The (110) surface of Au3Sn2Bi2 (C2/m) (8.1 Å film) was studied in HISS (remark: doubtful), where its N(E) within ~0.2 eV of E_F equals 0.353 states/eV per atom. Within DFT-HSE06, a (0 0 1)-oriented surface of Ba2Sr6Ca (No. 12) (film thickness 11.9 Å) is found to have a N(E) within ~0.2 eV of E_F of 1.282 states/eV per atom. Within DFT-r2SCAN, a (1 0 0)-oriented surface of BaAg4Sb2 (No. 136) (film thickness 12.7 Å) is found to have a N(E) within ~0.2 eV of E_F of 0.269 states/eV per atom. The (100) surface of V2PtSi2 (P4/mbm) (12.4 Å film) was studied in DFT-HSE06, where its N(E) within ~0.2 eV of E_F equals 0.267 states/eV per atom, its spin polarization ratio near the Fermi energy equals -5.42 % and its maximum site-projected spin moment equals 2.283 μ_B. Within DFT-HSE06, Zr6InC (No. 148) is found to have a N(E) within ~0.2 eV of E_F of 0.665 states/eV per atom. Within DFT-PBEsol, a (0001)-oriented surface of Pt2Te (No. 194) (film thickness 13.0 Å) is found to have a N(E) within ~0.2 eV of E_F of 0.378 states/eV per atom. A (10-10)-oriented surface of Zr6CN2 (No. 162) (film thickness 14.7 Å) was studied in DFT (LDA), where its N(E) within ~0.2 eV of E_F equals 0.978 states/eV per atom. Within WC, a (1 0 0)-oriented surface of SrRhBi (No. 11) (film thickness 10.9 Å) is found to have a N(E) within ~0.2 eV of E_F of 0.470 states/eV per atom.